formula & symmetry & system & theory & remark & surface energy γ [J/m²] \\
\hline
La2PtSb2(001) surface & I-42d & - & r²SCAN+rVV10 & - & 0.89 \\
GaSiTe & P63mc & (0001) surface & r²SCAN+D4 & - & 0.11 \\
SrMgHf2O6(001) surface & P4_2/nmc & - & DFT (r2SCAN) & - & 1.43 \\
MgCdZnF6(210) surface & P4_2nm & - & DFT (r2SCAN) & - & 0.71 \\
Cs3NaCd4Te6 & F222 & (010) surface & r²SCAN+rVV10 & - & 0.28 \\
La5ThAlGe5(010) surface & P2_1/m & - & DFT-PBEsol & - & 0.93 \\
Sb3SeS3(011) surface & P-1 & - & r²SCAN+D4 & perhaps lowered by a distortion & 0.19 \\
Mn2Co3Al(010) surface & Cmmm & - & DFT (r2SCAN) & - & 2.31 \\
Zr8ZnAl5 & Cmmm & (010) surface & DFT (r2SCAN) & - & 1.95 \\
Mg2Pt4Si & P4/mmm & (001) surface & DFT (r2SCAN) & - & 1.45 \\
Ba5SrO6 & C2/m & (10-1) surface & DFT (r2SCAN) & - & 0.41 \\
Ga2AlP3(01-14) surface & P3m1 & - & DFT (r2SCAN) & - & 0.96 \\
TlIn3P4(110) surface & I-42m & - & r²SCAN+rVV10 & - & 0.79 \\
Zr2GaSb3(110) surface & P-4m2 & - & DFT (r2SCAN) & - & 1.06 \\
K2OsO3 & Immm & (001) surface & r²SCAN+rVV10 & - & 0.34 \\
Zn4Ti3Ge3O16(1-10) surface & P1 & - & DFT (r2SCAN) & - & 1.06 \\
InAl2P3(010) surface & Cmc2_1 & - & DFT (r2SCAN) & - & 0.82 \\
Fe3Pd4(112) surface & C2/m & - & DFT (r2SCAN) & - & 1.69 \\
Sc2Rh3Al9 & C2/c & (10-1) surface & DFT (r2SCAN) & - & 1.83 \\
BiS2 & C2/m & (31-2) surface & r²SCAN+rVV10 & - & 0.45 \\
Ca3Mg8RuRh3(101) surface & I4/mmm & - & DFT (r2SCAN) & - & 0.92 \\
Ni4Zn2AlGe(001) surface & Pmmm & spin polarization neglected & DFT (r2SCAN) & - & 1.35 \\
ZrW4Al(001) surface & P4/nmm & - & DFT (r2SCAN) & - & 1.15 \\
Ba3SrGe2 & P21/m & (101) surface & DFT (r2SCAN) & perhaps lowered by a distortion & 0.54 \\